Computed values

| formula | space group | system | functional | remark | result |
|---|---|---|---|---|---|
| SrTiO3 | I4/mcm | V migration by the interstitial mechanism, tetragonal, charge +5 | r²SCAN | - | energy barrier for three-dimensional migration 2.21 eV |
| hafnium dioxide (HfO₂) | Pca2₁, No. 29 | interstitial indium (Inᵢ) diffusion, polar orthorhombic, q=+3 | HSE | r2SCAN's barrier changed by +0.53 eV from the smaller supercell to the larger, so it may not be converged in the cell's size | migration barrier along [0 0 1] 2.29 eV |
| MgGa₂SnN₄ | I4̄2m, No. 121 | interstitial magnesium (Mgᵢ) diffusion, ion charge: 2, path: the easiest | r2SCAN on a learned potential's paths | - | barrier height for migration 2.19 eV |
| zinc telluride (ZnTe) | - | interstitial copper (Cuᵢ) diffusion, q=+1 | HSE | this method missed its lab check | migration barrier in all three dimensions 0.20 eV |